Crystal & Symmetry & Case & Method & Remark & Result \\
\hline
MgLa2HfO6 & R-3 & - & WC & - & harmonic mean of the directional hole effective masses 1.056 m_e \\
Pb2CdSnSe4 & R-3m & - & DFT-r2SCAN & - & harmonic mean of the directional hole effective masses 0.266 m_e \\
LaAgSe2 & P2/m & - & vdW-DF2 & - & harmonic mean of the directional hole effective masses 0.489 m_e \\
Ca$_{3}$F$_{8}$Hg & Pm-3m, No. 221 & - & DFT-PBEsol & - & harmonic mean of the directional hole effective masses 2.280 m_e; Voigt–Reuss–Hill shear modulus 34.13 GPa; aggregate Young's modulus Y (VRH) 90.91 GPa; highest Γ-point phonon frequency of the simulation cell 389.6 cm-1; energy of mixing ΔE$_{mix}$ (reference states: CaF$_{2}$ and HgF$_{2}$, both in space group Fm-3m) 2.063 meV atom⁻¹; polycrystalline Poisson's ratio ν (Hill average) 0.332 \\
AlCdIrTi & F-43m, No. 216 & - & DFT (LDA) & doubtful: the gap is so narrow that the bands may be inverted & harmonic mean of the directional hole effective masses 0.723 m_e \\
AlAsBN & R3m, No. 160 & - & LMBJ & - & harmonic mean of the directional hole effective masses 0.329 m_e \\
As$_{2}$In$_{5}$P$_{3}$ & R3m, No. 160 & - & DFT-r2SCAN & - & harmonic mean of the directional hole effective masses 0.116 m_e \\
B$_{2}$Se$_{6}$SnTi & R-3, No. 148 & - & revTPSS & - & harmonic mean of the directional hole effective masses 0.358 m_e \\
CdCu$_{2}$O$_{8}$V$_{2}$Zn & C2/m, No. 12 & - & DFT-r2SCAN & - & harmonic mean of the directional hole effective masses 1.749 m_e; highest Γ-point phonon frequency of the simulation cell 841.7 cm-1; energy of mixing ΔE$_{mix}$ (reference states: CuCdVO$_{4}$ and CuZnVO$_{4}$, both in space group Cmcm) 0.419 meV atom⁻¹ \\
AlInS$_{4}$Zn & I-4, No. 82 & - & DFT-r2SCAN & doubtful & harmonic mean of the directional hole effective masses 0.576 m_e \\
AsInO$_{4}$ & C222$_{1}$, No. 20 & - & r²SCAN+D3(BJ)-ATM & doubtful & harmonic mean of the directional hole effective masses 4.604 m_e \\
Zr2Pt2GeSi & R3m & - & DFT-PBEsol & - & harmonic mean of the directional hole effective masses 0.442 m_e; Voigt–Reuss–Hill shear modulus 66.29 GPa; aggregate Young's modulus Y (VRH) 175.2 GPa; C$_{11}$ 258.9 GPa; C$_{12}$ 120.2 GPa \\
CsLaSe$_{2}$ & R-3m, No. 166 & - & LAK & - & harmonic mean of the directional hole effective masses 0.719 m_e \\
Ba$_{3}$Br$_{4}$I$_{4}$Sr & Pm, No. 6 & - & rev-vdW-DF2 & - & harmonic mean of the directional hole effective masses 0.858 m_e \\
BBiO$_{4}$Sr & C2/m, No. 12 & - & DFT-r2SCAN & - & harmonic mean of the directional hole effective masses 4.023 m_e \\
CaHfSe$_{3}$ & P-1, No. 2 & - & AM05 & - & harmonic mean of the directional hole effective masses 0.328 m_e \\
HgPSeS₂ & C2/m & - & LMBJ & - & harmonic mean of the directional hole effective masses 0.998 m_e \\
H$_{6}$InLiRu & P312, No. 149 & - & DFT-PBEsol & - & harmonic mean of the directional hole effective masses 1.430 m_e; Voigt–Reuss–Hill shear modulus 12.86 GPa; aggregate Young's modulus Y (VRH) 35.42 GPa; C$_{11}$ 142.9 GPa; C$_{12}$ 78.24 GPa \\
AlN$_{4}$Sc$_{2}$Y & P3m1, No. 156 & - & DFT-PBEsol & - & harmonic mean of the directional hole effective masses 0.526 m_e; Voigt–Reuss–Hill shear modulus 52.17 GPa; aggregate Young's modulus Y (VRH) 139.5 GPa; C$_{11}$ 214.2 GPa; C$_{12}$ 149.3 GPa \\
BaSrO4 & Pmmn & 2 + 2 superlattice & mBEEF & - & harmonic mean of the directional hole effective masses 1.240 m_e \\
Ge$_{3}$Si$_{3}$Sn$_{2}$ & Pm, No. 6 & - & DFT-r2SCAN & doubtful: the gap is so narrow that the bands may be inverted & harmonic mean of the directional hole effective masses 0.103 m_e \\
NaScIn2Cl6 & R3 & - & DFT-r2SCAN & doubtful & harmonic mean of the directional hole effective masses 1.514 m_e \\
CdS$_{3}$Te$_{2}$Zn$_{4}$ & Imm2, No. 44 & - & DFT-r2SCAN & - & harmonic mean of the directional hole effective masses 0.538 m_e \\
Cl$_{2}$Cs$_{2}$I$_{2}$Sn & I4/mmm, No. 139 & - & DFT-r2SCAN & - & harmonic mean of the directional hole effective masses 0.282 m_e \\
Br$_{4}$InK$_{2}$Tl & P2/m, No. 10 & - & mTASK & doubtful & harmonic mean of the directional hole effective masses 2.345 m_e \\
Be$_{2}$Hg$_{2}$SSe$_{3}$ & Pm, No. 6 & - & DFT-PBEsol & - & harmonic mean of the directional hole effective masses 0.258 m_e; Voigt–Reuss–Hill shear modulus 27.72 GPa; aggregate Young's modulus Y (VRH) 72.86 GPa; highest Γ-point phonon frequency of the simulation cell 551.9 cm-1; polycrystalline Poisson's ratio ν (Hill average) 0.314; polycrystalline longitudinal sound velocity 3.903 km s⁻¹ \\
BaBrClH$_{4}$O$_{2}$ & Cm, No. 8 & - & DFT-PBEsol & doubtful & harmonic mean of the directional hole effective masses 2.857 m_e \\
Cu$_{2}$SrTe$_{2}$ & I4/mmm, No. 139 & - & LDA (VWN) & - & harmonic mean of the directional hole effective masses 0.455 m_e \\
Ca5S4Se & I4/mmm & - & SG4 & - & harmonic mean of the directional hole effective masses 0.455 m_e \\
CaHPZn & R-3m, No. 166 & - & DFT-r2SCAN & - & harmonic mean of the directional hole effective masses 0.322 m_e \\
BeCd$_{4}$Te$_{5}$ & I-4, No. 82 & - & mBJ & - & harmonic mean of the directional hole effective masses 0.327 m_e \\
NaLiZrF6 & P312 & - & LDA (VWN) & doubtful & harmonic mean of the directional hole effective masses 6.506 m_e \\